First-principles data

At the GGA-PBEsol level, a tetragonal CePt₁₂(110) slab (#139) shows an electron work function of 5.74 eV.
At the r²SCAN level, Sr5CdP2F (I4/mcm) shows a G of 26 GPa and an elastic modulus (E) of 63 GPa.
According to the study of adsorption in HSE06 (starting from r2SCAN+rVV10's structures), the (0001) surface of Pd(SeO3)2 (P-3) (slab: large) has a H adsorption energy (HSE06) of -1.06 eV.
At the r²SCAN level, In18WN20 (P21/m) shows a volume per atom of 15.8 Å³/atom.